DFT results

When half-Heusler NbIrGe is calculated with MN12-SX, the calculated widest gap in the density of states around E_F is 1.540 eV and the calculated energy of the lowest unoccupied state relative to the highest occupied state is 1.540 eV.
We ran DFT (PBEsol) on monoclinic PbCd2ZnSe4 (Cm, no. 8) and found that its lowest zone-centre optic mode frequency (negative when imaginary) is 25.46 cm^-1.
When Sn substituting for Te in PtTe2 (P-3m1) (5.56% Sn) is calculated with HISS, the density of electronic states g(E) within roughly 0.4 eV on either side of the Fermi level is 0.191 states/eV per atom.
When In2V2O7 (C2/m) is calculated with DFT (PBEsol), the net spin moment is 0.18 μ_B/atom.